the reaction Si3H8* → SiH3SiH2* + SiH3* on Si-terminated NiSi2(111) precovered with 5.2 CH2CHCH2 per nm², 1.15 nm² cell | optB88-vdW//rev-vdW-DF2 (remark: the same calculation in rev-vdW-DF2 missed its lab check on clean surfaces' barriers; the surface itself rearranges; the layer rearranges into a higher form than its reference, and a lower one may exist; the layer has a lower arrangement that the search missed; the search may have missed a lower arrangement of the layer; no saddle, and the path may rise further) | highest energy on the proposed pathway, referenced to products adsorbed on separate slabs: 2.50 eV
dissociation step H2O2(ad) → 2 OH(ad) on Mo(110) initially covered with 2.3 × 10¹⁴ acac per cm², 1.75 nm² cell, acac: acetylacetonate | rev-vdW-DF2 (remark: this method missed its lab check on clean surfaces' barriers; the layer rearranges into a lower form than its reference; the layer has a lower arrangement that the search missed; no saddle, as the path falls straight to the products; a reactant or product has no intact minimum) | highest energy on the proposed pathway, referenced to products adsorbed on separate slabs: 4.89 eV
dissociation of adsorbed SiH2Cl2 into SiHCl2* and H* on Si-terminated NbSi2(10-12) bearing 7.8 CH3 per nm², surface cell area 1.53 nm² | RPBE//rev-vdW-DF2 (remark: the surface itself rearranges; the layer rearranges into a higher form than its reference, and a lower one may exist; may include a further rebuilding of the surface; the barrier may be far too high, as the top wasn't joined to the reactant; no saddle, as the path falls straight to the products) | highest energy on the proposed pathway, referenced to products adsorbed on separate slabs: 1.63 eV